When amorphous La44Si36Ta13Al7 oxide is calculated with r2SCAN meta-GGA (remark: a learned potential made the glass), the ΔEf is -3.334 eV per atom. We ran r2SCAN meta-GGA on a-HfTiLaAlOx (Hf:Ti:La:Al = 45:24:23:8) (remark: a learned potential made the glass) and found that its static dielectric constant is 23.2. We ran r2SCAN meta-GGA on amorphous Fe46Ni39B15 (remark: a learned potential made the glass) and found that its density ρ is 7.907 g/cm³, its mean coordination is 12.2, its mean nearest-neighbour bond distance is 2.460 Å and its energy of formation is -0.00240 eV per atom. When a-Ge–As–S (41 at.% Ge, 28 at.% As and 31 at.% S) is calculated with r2SCAN meta-GGA (remark: a learned potential made the glass), the static dielectric constant is 19.2. We ran r2SCAN with HSE06's shift on a-Ge–Te–Se (16 at.% Ge, 11 at.% Te and 73 at.% Se) (remark: a learned potential made the glass; this method failed a lab check: Tauc gap, between like materials) and found that its theoretical Eg (Tauc) is 1.41 eV. When a-GeAsTe (atomic ratio Ge:As:Te = 30:10:60) is calculated with r2SCAN with HSE06's shift (remark: a learned potential made the glass), the index of refraction at 1550 nm is 4.388. We ran r2SCAN with HSE06's shift on a-Si-B-Al-La-O-N (cation ratio Si:B:Al:La = 41:24:18:17, N/(N+O) = 0.17) (remark: a learned potential made the glass) and found that its index of refraction at 633 nm is 1.704. We ran r2SCAN+rVV10 on a-Ge–Sb–Se (9 at.% Ge, 17 at.% Sb and 74 at.% Se) (remark: a learned potential made the glass) and found that its density ρ is 4.628 g/cm³, its E is 15.6 GPa, its mean coordination is 2.39, its mean nearest-neighbour bond distance is 2.493 Å and its energy of formation is -0.0984 eV per atom. We ran r2SCAN+rVV10 on a-Si–N–O (58 at.% Si, 33 at.% N and 9 at.% O, ρ = 2.595 g/cm³) (remark: a learned potential made the glass) and found that its E is 155 GPa, its mean coordination is 3.45, its mean nearest-neighbour bond distance is 1.937 Å, its energy of formation is -0.860 eV per atom and its pressure P is -2.0 GPa. We ran r2SCAN meta-GGA on a-Hf-Al-O-N (cation ratio Hf:Al = 55:45, N/(N+O) = 0.23) (remark: a learned potential made the glass) and found that its static dielectric constant is 15.9. When a-Si-B-O-N (cation ratio Si:B = 86:14, N/(N+O) = 0.05) is calculated with r2SCAN+rVV10 (remark: a learned potential made the glass), the density ρ is 2.248 g/cm³, the E is 70.5 GPa, the cation coordination number (mean) is 3.84, the mean nearest-neighbour bond distance is 1.601 Å and the energy of formation is -2.80 eV per atom. When amorphous As43Ge22Se26Te9 is calculated with r2SCAN meta-GGA (remark: a learned potential made the glass), the static dielectric constant is 13.9. We ran r2SCAN meta-GGA on amorphous Y oxide (remark: a learned potential made the glass) and found that its static dielectric constant is 17.7. When amorphous Hf60W40 oxide is calculated with r2SCAN meta-GGA (remark: a learned potential made the glass), the static dielectric constant is 15.1. We ran r2SCAN with HSE06's shift on amorphous Zr-doped HfO2 (13 cation % Zr) (remark: a learned potential made the glass) and found that its theoretical Eg (Tauc) is 5.29 eV and its index of refraction at 633 nm is 2.108. When a-Ge–Sb–Se–S (27 at.% Ge, 21 at.% Sb, 13 at.% Se and 39 at.% S) is calculated with r2SCAN+rVV10 (remark: a learned potential made the glass), the density ρ is 4.125 g/cm³, the E is 24.1 GPa, the mean coordination is 2.75, the mean nearest-neighbour bond distance is 2.438 Å and the energy of formation is -0.163 eV per atom. When a-La-O-N (N/(N+O) = 0.13) is calculated with r2SCAN+rVV10 (remark: a learned potential made the glass), the density ρ is 6.148 g/cm³, the E is 75.2 GPa, the cation coordination number (mean) is 5.91, the mean nearest-neighbour bond distance is 2.453 Å and the energy of formation is -3.29 eV per atom. We ran r2SCAN with HSE06's shift on amorphous Y60Hf40 oxynitride with 33% N (remark: a learned potential made the glass) and found that its theoretical Eg (Tauc) is 3.57 eV and its index of refraction at 633 nm is 2.258. When a-Ge–Si–Sb–S (10 at.% Ge, 7 at.% Si, 10 at.% Sb and 73 at.% S) is calculated with r2SCAN+D3 (remark: a learned potential made the glass), the ΔEf is -0.249 eV per atom. When a-Si-La-O-N (cation ratio Si:La = 95:5, N/(N+O) = 0.2) is calculated with HSE06 hybrid DFT (remark: a learned potential made the glass), the theoretical gap with tail states is 4.66 eV. When a-Sr-Si-O-N (cation ratio Sr:Si = 51:49, N/(N+O) = 0.4) is calculated with r2SCAN meta-GGA (remark: a learned potential made the glass), the theoretical gap with tail states is 2.69 eV. When amorphous Ti29Ga21Pb19Te31 oxide is calculated with r2SCAN+rVV10 (remark: a learned potential made the glass), the density ρ is 5.573 g/cm³, the E is 56.6 GPa, the cation coordination number (mean) is 4.89, the mean nearest-neighbour bond distance is 2.074 Å and the energy of formation is -2.03 eV per atom. When a-ZrHfAlOx (Zr:Hf:Al = 41:32:27) is calculated with r2SCAN meta-GGA (remark: a learned potential made the glass), the static dielectric constant is 17.4. We ran r2SCAN meta-GGA on a-SiBaCaOx (Si:Ba:Ca = 65:23:12) (remark: a learned potential made the glass) and found that its static dielectric constant is 8.15.